1T-PtSe₂, Hᵢ× center, +1.5% biaxial (0001) strain, 27-atom supercell, Pt-rich conditions
functional: PBE+D3(BJ)
E_f: 0.8 eV

Hf₃ZrO₈ (P2/m, monoclinic), Vac_Hf× center (site 1 of 2), 24-site supercell, all Δμ = 0 relative to the elemental phases
functional: TPSS
remark: doubtful: it includes the strain energy of another functional's geometry
E_f: 17.3 eV

K2CaC2O6 (C2/m), neutral O vacancy, 33-atom cell, from the pure elements
functional: GGA-PBEsol
remark: doubtful: it relaxed to a cell whose proportions differ from the given one's by over 8%
E_f: 4.9 eV

Pb₂ZrTiO₆ (Pmm2, orthorhombic), Vac_O× center (next to 1 Ti and 1 Zr), 30-site supercell, all Δμ = 0 relative to the elemental phases
functional: MACE-MPA-0+D3(BJ) (machine-learned potential)
E_f: 5.0 eV

In₄GaSb₅ (R3m, rhombohedral), Gaᵢ× center, 30-site supercell, all Δμ = 0 relative to the elemental phases
functional: PET-OMAD-S (machine-learned potential)
E_f: 0.9 eV

GaAlO3 (Cm), neutral Al vacancy (6-fold site), 30-atom cell, from the pure elements
functional: GGA-PBE
E_f: 12.0 eV

SnSSe (P3m1, trigonal), Se_Sn× center (site 1 of 2), 24-site supercell, all Δμ = 0 relative to the elemental phases
functional: revPBE+D3(BJ)
E_f: 1.7 eV

TiPBr (P3m1, trigonal), Br_P× center, 27-site supercell, all Δμ = 0 relative to the elemental phases
functional: PBE+D3(BJ)
E_f: -1.1 eV